DFT results

V2Rh9Ir (space group P4/mmm, No. 123) / r²SCAN / average Bader volume of V: 9.1 Å^3 / average Bader volume of Rh: 14.4 Å^3 / average Bader volume of Ir: 15.4 Å^3